DFT results

r2SCAN, from the optical spectrum predicts that BaSr2Hf6N9 [P63/mmc] has a plasma energy of the free electrons of 4.81 eV.